Ti4RhPd3 (P4/mmm) by r2SCAN meta-GGA => volume 15.3 Å³ per atom
Cs2Rb2CdAs2 (R-3m) by r2SCAN+rVV10 => volume 44.6 Å³ per atom
BaErCuTe2Se (Cmcm) by r2SCAN+rVV10 => volume 28.3 Å³ per atom
Cd6GeO8 (Fm-3m) by r2SCAN meta-GGA => volume 13.2 Å³ per atom
CaGeBi (Cmcm) by r2SCAN+rVV10 => volume 26.9 Å³ per atom
Ta3V3Sn2 (R32) by r2SCAN meta-GGA => volume 17.0 Å³ per atom
Sr3LaSe4 (Cmmm) by r2SCAN+rVV10 => volume 29.6 Å³ per atom
CaPdF5 (C2/c) by r2SCAN meta-GGA => volume 15.4 Å³ per atom